Calculations on the (010) facet of Al3B2P4As (Cm, No. 8) (film thickness 7.1 Å) with r2SCAN (remark: doubtful: the cell isn't fully relaxed) yield a computed lowest direct bandgap of 1.313 eV.
With r2SCAN, we obtain for Mn2Co (I4_1/amd, No. 141) (remark: not the ground state; doubtful: it relaxed to a cell whose proportions differ from the given one's by over 8%) an average volume per atom of 13.7 A^3/atom.
With HSE06, we obtain for the (100) facet of SrCo2PAs (I4mm, No. 107) (film thickness 3.8 Å) (remark: doubtful) an electron work function of 4.40 eV.
With PBEsol, we obtain for Fe5Ga3 (Cmmm, No. 65) an average volume per atom of 11.8 A^3/atom.
Calculations on Al4CN2O (I-42m, No. 121) with HSE06 yield a computed largest gap near E_F of 3.019 eV and a computed occupied-unoccupied gap of 3.019 eV.
Calculations on the (100) surface of La4InTe3 (I4/mmm) (16.0 Å film) with HSE06 yield an electron work function of 3.08 eV.
With r²SCAN+SOC, we obtain for the (110) facet of Na4GaI5 (C2/m, No. 12) (film thickness 8.6 Å) (remark: doubtful: it includes the strain energy of another functional's geometry) a surface energy γ of 0.23 J m⁻².
With BEEF-vdW, we obtain for LaYIrGa (Amm2, No. 38) (remark: doubtful: it includes the strain energy of another functional's geometry) a ΔE_f of -0.68 eV/atom.
Calculations on the (001) surface of LiCaAs (Pnma) (3.9 Å film) with HSE06 yield an E_vac − E_CBM of 1.63 eV.
With rVV10, we obtain for the point defect Bi_Te (site 4 of 4) in HfSnS2Te2 (P3m1, No. 156) (1 out of 12) a ΔE_sub of 1.46 eV.
Calculations on the (001) facet of Cu4MnTe4 (I-42m, No. 121) (film thickness 5.9 Å) with HSE06 yield a magnetic moment of 0.42 Bohr magnetons per atom.
With HSE12s, we obtain for the (100) facet of TaIr5 (Cmmm, No. 65) (film thickness 7.7 Å) (remark: doubtful: it includes the strain energy of another functional's geometry) a surface energy γ of 3.70 J m⁻².